Calculations on C on S's site in 2H-WS2 (space group P63/mmc) (2H polytype, at the measured lattice, charge 0, C3v symmetry) with RPBE yield a mean C–W distance (defect C to 3 W neighbours) of 2.029 angstrom.